Simulation summary

| compound | symmetry | theory | result |
|---|---|---|---|
| Rb5Te2I2 | Cmce, orthorhombic | r2SCAN+rVV10 | site moments (Te) 0.34 μB |
| SnScAuSeS2 | Cmcm, orthorhombic | r2SCAN shifted to the HSE06 gap | refractive index at long wavelengths 3.39; electronic permittivity 11.5; refractive index at 589 nm 4.58; birefringence at long wavelengths 0.289; birefringence at 589 nm 1.323; onset of direct absorption at 1 per μm 1.77 eV |
| CoRaF6 | C2/m, monoclinic | hybrid DFT (HSE06) | theoretical least direct gap 3.82 eV; theoretical band gap with spin-orbit coupling 3.81 eV |
| YNa2CsCl6 | R3, rhombohedral | hybrid DFT (HSE06) | theoretical band gap 6.57 eV |
| Rh5Mg3P2 | P4/mbm, tetragonal | DFT (r2SCAN) | reflectance (450 nm) 45 %; reflectance (550 nm) 53 %; reflectance (633 nm) 57 %; reflectance (650 nm) 57 % |
| In2Ti6S | P-62m, hexagonal | DFT (r2SCAN) | mean Bader charge (Ti) 0.80 e; mean Bader charge (In) -1.42 e; mean Bader charge (S) -1.98 e |
| Nb3MgSe6 | P6_322, hexagonal | DFT (r2SCAN) | states at the Fermi level 0.37 per eV per atom |
| Ba2Pt4In3Bi | P-4m2 | DFT (r2SCAN) | nearest neighbours (Pt–In) 2.70 Å; nearest neighbours (Pt–Bi) 2.78 Å; nearest neighbours (Ba–Pt) 3.49 Å |